Simulation summary

RbSmSe2 in R-3m, No. 166
functional: r²SCAN+rVV10
remark: without LO-TO splitting
top zone-centre optical mode: 174 cm^-1

Zn3CoFe8O16 in P-4m2, No. 115
functional: r²SCAN+U
remark: without LO-TO splitting
top zone-centre optical mode: 663 cm^-1

Sr3SnSe4 in P4/mmm, No. 123
functional: r²SCAN+rVV10
remark: has imaginary modes; without LO-TO splitting
top zone-centre optical mode: 172 cm^-1

Sm4Ge3S12 in R3c, No. 161
functional: DFT (r2SCAN)
remark: without LO-TO splitting
top zone-centre optical mode: 423 cm^-1

Ba6Ti5OS15 in C2221
functional: DFT (r2SCAN)
remark: without LO-TO splitting
top zone-centre optical mode: 674 cm^-1

ordered MoSe1.5S0.5 in P-6m2, No. 187
functional: r²SCAN+rVV10
remark: without LO-TO splitting
top zone-centre optical mode: 455 cm^-1

TaWO5 in C2/c
functional: r²SCAN+U
remark: has imaginary modes; without LO-TO splitting
top zone-centre optical mode: 956 cm^-1

Mg3Pt2Al in Fd-3m, No. 227
functional: DFT (r2SCAN)
remark: without LO-TO splitting
top zone-centre optical mode: 350 cm^-1

Ba3Ge2N2 in P21/m
functional: r²SCAN+rVV10
remark: without LO-TO splitting
top zone-centre optical mode: 631 cm^-1

YMgIn in P-62m, No. 189
functional: DFT (r2SCAN)
remark: without LO-TO splitting
top zone-centre optical mode: 277 cm^-1

K4UO5 in P-1, No. 2
functional: DFT (r2SCAN)
remark: has imaginary modes; without LO-TO splitting
top zone-centre optical mode: 671 cm^-1

ZnNiAlO4 in C2/c, No. 15
functional: r²SCAN+U
remark: without LO-TO splitting
top zone-centre optical mode: 726 cm^-1